Calculations on Ru2 Y1 (Fd-3m, #227) with r²SCAN (remark: the magnetic order is undecided) yield a net magnetic moment of 0.1 μB per atom.
With r2SCAN+rVV10, we obtain for Cl6 Lu1 Na3 (P21/c, #14) a net magnetic moment of 0.0 μB per atom.
Calculations on N1 P1 Th1 Zn1 (P3m1, #156) with HSE06+D3 yield a net magnetic moment of 0.0 μB per atom.
Calculations on Ni1 S1 (F-43m, #216) with GGA-PBE yield a net magnetic moment of 0.0 μB per atom.